DFT results

Within MACE-MPA-0 (machine-learned potential), Ni9CuAg2 intermetallic (#12) is found to have an incompressibility of 175 GPa.
Within SevenNet-l3i5 (machine-learned potential), the titanium tantalum carbide TiTaC (#160) is found to have an incompressibility of 157 GPa.
Ga1 In1 S3 Te1 Zn1 (#1) was studied in PBEsol, where its incompressibility equals 40 GPa.
Within MACE-MPA-0 (machine-learned potential), Nb5Pt (Cmmm) is found to have an incompressibility of 202 GPa.
ZrIrGa5 intermetallic (#123) was studied in PET-OMat-S (machine-learned potential), where its incompressibility equals 109 GPa.
the magnesium titanium gold silicide MgTiAu2Si2 (#187) was studied in PBEsol, where its incompressibility equals 125 GPa.
Within PBEsol, the calcium zinc oxide CaZn7O8 (#156) is found to have an incompressibility of 133 GPa.
Al1 B1 Ga2 N4 (#160) was studied in PET-OMAD-S (machine-learned potential), where its incompressibility equals 211 GPa.
TiWTaC3 (Imm2) was studied in SevenNet-l3i5 (machine-learned potential), where its incompressibility equals 308 GPa.
Within SevenNet-l3i5 (machine-learned potential), Ge1 N1 Ti2 (#194) is found to have an incompressibility of 161 GPa.
Within WC, Ca2 Cl2 Te1 (#164) is found to have an incompressibility of 39 GPa.
Within MACE-MPA-0 (machine-learned potential), Cl6 Cs1 Ge1 K1 (#216) is found to have an incompressibility of 9 GPa.
Y2PdAg (Fm-3m) was studied in PET-OMAD-S (machine-learned potential), where its incompressibility equals 83 GPa.
the calcium zinc aluminum silicide CaZn2AlSi (#44) was studied in HSE06, where its incompressibility equals 68 GPa.
Within r2SCAN, MgTaPt2 intermetallic (#123) is found to have an incompressibility of 177 GPa.
Br2 Cl1 Na3 (#63) was studied in SevenNet-l3i5 (machine-learned potential), where its incompressibility equals 20 GPa.